DFT results

rhombohedral AlBiO₃ (space group R3c, No. 161) / DFT (PBEsol) / average ε∞: 6.206 / direction-averaged n(0): 2.491 / birefringence Δn (ne − no): -0.062